Computed values

r²SCAN+U shifted to the HSE06 gap run on Fe1 O24 P6 W3 in P1 finished: long-wavelength refractive index = 1.90, electronic contribution to the dielectric constant = 3.61, refractive index at 589 nm = 1.85, optical anisotropy Δn in the long-wavelength limit = 0.038, birefringence at a wavelength of 589 nm = 0.240, direct absorption onset at α = 1 μm⁻¹ = 1.60 eV
r²SCAN+rVV10 shifted to the HSE06 gap run on As1 P3 in Cm finished: long-wavelength refractive index = 3.08, electronic contribution to the dielectric constant = 9.47, refractive index at 589 nm = 3.49, optical anisotropy Δn in the long-wavelength limit = 0.623, birefringence at a wavelength of 589 nm = 0.731, direct absorption onset at α = 1 μm⁻¹ = 2.27 eV
r²SCAN shifted to the HSE06 gap run on KCa2TcN4 in Pmn21 finished: long-wavelength refractive index = 2.28, electronic contribution to the dielectric constant = 5.20, refractive index at 589 nm = 2.43, optical anisotropy Δn in the long-wavelength limit = 0.044, birefringence at a wavelength of 589 nm = 0.057, V-number = 11
r²SCAN shifted to the HSE06 gap run on Cl8 Li3 Na5 in R-3m finished: long-wavelength refractive index = 1.63, electronic contribution to the dielectric constant = 2.64, refractive index at 589 nm = 1.64, optical anisotropy Δn in the long-wavelength limit = 0.000, birefringence at a wavelength of 589 nm = 0.000, V-number = 50
r²SCAN shifted to the HSE06 gap run on F1 Nb2 O7 Sb1 in Cmmm finished: long-wavelength refractive index = 2.18, electronic contribution to the dielectric constant = 4.74, refractive index at 589 nm = 2.25, optical anisotropy Δn in the long-wavelength limit = 0.346, birefringence at a wavelength of 589 nm = 0.416, V-number = 20
r²SCAN shifted to the HSE06 gap+SOC run on RhSb2 in P21/c finished: long-wavelength refractive index = 5.30, electronic contribution to the dielectric constant = 28.1, refractive index at 589 nm = 5.07, optical anisotropy Δn in the long-wavelength limit = 0.208, birefringence at a wavelength of 589 nm = 0.485, direct absorption onset at α = 1 μm⁻¹ = 0.65 eV
r²SCAN shifted to the HSE06 gap run on F2 Na1 O2 V1 in P21 finished: long-wavelength refractive index = 1.85, electronic contribution to the dielectric constant = 3.42, refractive index at 589 nm = 1.91, optical anisotropy Δn in the long-wavelength limit = 0.359, birefringence at a wavelength of 589 nm = 0.427, V-number = 19
r²SCAN shifted to the HSE06 gap run on Ba2 Cu3 Ho1 O6 in P4/mmm finished: long-wavelength refractive index = 2.18, electronic contribution to the dielectric constant = 4.76, refractive index at 589 nm = 2.30, optical anisotropy Δn in the long-wavelength limit = 0.327, birefringence at a wavelength of 589 nm = 0.435, direct absorption onset at α = 1 μm⁻¹ = 3.06 eV
r²SCAN+rVV10 shifted to the HSE06 gap run on BaY2S4 in Pnma finished: long-wavelength refractive index = 2.33, electronic contribution to the dielectric constant = 5.43, refractive index at 589 nm = 2.45, optical anisotropy Δn in the long-wavelength limit = 0.044, birefringence at a wavelength of 589 nm = 0.055, direct absorption onset at α = 1 μm⁻¹ = 3.44 eV
r²SCAN+U+rVV10 shifted to the HSE06 gap run on Ag2 Cl8 Cr1 Rb1 in P-1 finished: long-wavelength refractive index = 2.20, electronic contribution to the dielectric constant = 4.82, refractive index at 589 nm = 1.81, optical anisotropy Δn in the long-wavelength limit = 0.751, birefringence at a wavelength of 589 nm = 1.186, direct absorption onset at α = 1 μm⁻¹ = 1.42 eV
r²SCAN+U shifted to the HSE06 gap run on Co1 Li2 Ni1 O8 P2 in P21/m finished: long-wavelength refractive index = 1.71, electronic contribution to the dielectric constant = 2.92, refractive index at 589 nm = 1.73, optical anisotropy Δn in the long-wavelength limit = 0.015, birefringence at a wavelength of 589 nm = 0.014, V-number = 59
r²SCAN shifted to the HSE06 gap run on CaMgB14 in Imma finished: long-wavelength refractive index = 2.93, electronic contribution to the dielectric constant = 8.56, refractive index at 589 nm = 3.14, optical anisotropy Δn in the long-wavelength limit = 0.143, birefringence at a wavelength of 589 nm = 0.183, direct absorption onset at α = 1 μm⁻¹ = 2.73 eV